Computed values

At the r2SCAN+rVV10 level, a substrate-free Hf0.5Zr0.5O2 film with a thickness of 2 cation layers, cut parallel to the (010) plane of the polar Pca21 crystal (polar axis along c, alternating Hf and Zr planes, 2 H2O adsorbed per 27 Å² surface cell on each side) (remark: not checked against measurements) shows an energy relative to the bulk monoclinic (P21/c) phase and free H2O at 0 K of -39.5 meV per cation and an energy of the crystal that it was cut from relative to the bulk monoclinic (P21/c) phase of 38.7 meV per cation.
According to LDA on r2SCAN+rVV10 geometries, a substrate-free ZrO2 film with a thickness of 8 cation layers, cut parallel to the (110) plane of the polar Pca21 crystal (polar axis ∥ c, double-sided H2O adsorption at 1 per 37 Å² per face) (remark: not checked against measurements) has an energy relative to the bulk monoclinic (P21/c) phase and free H2O at 0 K of 262.2 meV per cation and an energy of the crystal that it was cut from relative to the bulk monoclinic (P21/c) phase of 40.1 meV per cation.
According to LDA on r2SCAN+rVV10 geometries, an unsupported (010) nanosheet comprising 6 cationic layers of m-HfO2 (P21/c) (adsorbate density 3 H2O/26 Å² on each face) (remark: not checked against measurements) has an energy relative to the bulk monoclinic (P21/c) phase and free H2O at 0 K of -308.3 meV per cation.